DFT results

Within MACE-MPA-0+D3(BJ) (machine-learned potential), a sheet of Al3In2GaSe6 is found to have a formation energy of -0.56 eV/atom.